DFT results

We ran DFT (r2SCAN) on ordered Mg₀.₅Cd₀.₅S₀.₅Se₀.₅ (P3m1) (+3% (0001) biaxial strain, out-of-plane dimension fixed) and found that its computed direct band gap is 1.712 eV.
When Na2SnTeO6 (R3) (+2% uniaxial strain along [0001], other dimensions held) is calculated with hybrid DFT (HSE06), the computed direct band gap is 4.494 eV.
When CsSnFBr₂ (P2₁/m) (at 6 gigapascals) is calculated with PBEsol+D3(BJ), the computed direct band gap is 2.770 eV.
When Li2CaPbBr6 (R3) is calculated with SCAN, the computed direct band gap is 4.154 eV.
When Cd2SnO4 (Pbam) (+2.25% uniaxial strain along [001], other dimensions held) is calculated with AM05, the computed direct band gap is 0.470 eV.
When ordered LaGaTe₀.₅Se₁.₅ (Pm) is calculated with TPSSh, the computed direct band gap is 1.570 eV.
We ran PBEsol+D3(BJ) on Al₃As₂Sb (P31m) and found that its computed direct band gap is 0.819 eV.
We ran rVV10 on Br3F (Cmc21) and found that its computed direct band gap is 1.424 eV.